Calculated properties

the intermediate in the aqueous cleavage of the Si-C bond of Si(OH)3-CH3 (a cluster model of a low-k organosilicate) by F⁻, no further explicit waters, etchant at 1 mol/L, associative path; at this point: adduct | ωB97M-V/SMD//B3LYP-D4 | Wiberg bond order between the central Si and the leaving C 0.74 | IAO net charge q(Si) of the central atom 1.82 e | leaving-carbon IAO charge -0.94 e | bond order (Wiberg) of the new Si–F linkage 0.41
intermediate in the aqueous cleavage of the Si-C bond of Si(OH)2-CH2 in the ring Si(OH)2CH2(SiH2CH2) (a cluster model of SiC or SiCO) by OH⁻, 3 further explicit waters, etchant at 1 mol/L, associative path; at this point: adduct | ωB97M-V/SMD//B3LYP-D4 | Wiberg bond order between the central Si and the leaving C 0.62 | IAO net charge q(Si) of the central atom 1.66 e | leaving-carbon IAO charge -1.12 e
intermediate in the aqueous cleavage of the Si-C bond of Si(OH)F2-CH3 (a cluster model of a low-k organosilicate) by H3PO4, 3 further explicit waters, etchant at 1 mol/L, associative path; at this point: adduct | ωB97M-V/SMD//B3LYP-D4 | Wiberg bond order between the central Si and the leaving C 0.80 | IAO net charge q(Si) of the central atom 1.88 e | leaving-carbon IAO charge -0.93 e